{"formula": "thallic sulfide (Tl₂S₃)", "sg": "R3̄m, #166", "case": "(0001) face", "xc": "r2SCAN+rVV10", "surface energy [J/m2]": 0.2}
{"formula": "HfV2O6", "sg": "C2/m", "case": "(001) surface", "xc": "r2SCAN+U+rVV10", "surface energy [J/m2]": 0.8}
{"formula": "Ba₂IrTaO₆", "sg": "Fm3̄m, #225", "case": "(100) face", "xc": "r²SCAN", "surface energy [J/m2]": 1.4}
{"formula": "Y₃W₂SbO₁₂", "sg": "P2, #3", "case": "(013) face", "xc": "r²SCAN", "surface energy [J/m2]": 0.7}
{"formula": "V₇Mn₆Fe₂", "sg": "I4/mmm, #139", "case": "(110) face", "xc": "r²SCAN", "surface energy [J/m2]": 2.3}
{"formula": "NbSbO₅", "sg": "Cc, #9", "case": "(100) face", "xc": "r2SCAN+rVV10", "remark": "may be polar", "surface energy [J/m2]": 1.4}
{"formula": "Na2MgCl4", "sg": "Imma", "case": "(110) surface", "xc": "r2SCAN+rVV10", "surface energy [J/m2]": 0.3}
{"formula": "GeSi7", "sg": "P63mc", "case": "(20-21) surface", "xc": "r²SCAN", "surface energy [J/m2]": 1.4}